{"formula": "Ir3PtCu2B3", "sg": "Amm2", "case": "193Ir Mössbauer spectroscopy", "xc": "r2SCAN", "average isomer shift relative to Ir metal [mm/s]": -0.48}
{"formula": "Ca2Ir4GaGe3", "sg": "P-4m2", "case": "193Ir Mössbauer spectroscopy", "xc": "r2SCAN", "average isomer shift relative to Ir metal [mm/s]": 0.26}
{"formula": "Co2Rh2Ir3", "sg": "C2/m", "case": "193Ir Mössbauer spectroscopy", "xc": "r2SCAN", "average isomer shift relative to Ir metal [mm/s]": 0.68}
{"formula": "HfIr6Si4", "sg": "P-6m2", "case": "193Ir Mössbauer spectrum", "xc": "r2SCAN", "average isomer shift relative to Ir metal [mm/s]": -0.50}